Within DD-PBE0 on HSE06 geometries, Au_Ga in GaInO₄Zn (P2/m) (Ga and Zn ordered in rows, charge -1, spin 1/2, about Cs symmetry, nucleus: Zn with 5 O at 1.99 to 2.12 Å, 3.13 Å from the atom with the most spin, mean of 2 alike) (remark: the isotropic part lacks core polarization) is found to have a ⁶⁷Zn Fermi contact parameter a of -4.07 MHz and an axial hyperfine parameter b(⁶⁷Zn) (where A∥ = a + 2b) of 0.07 MHz.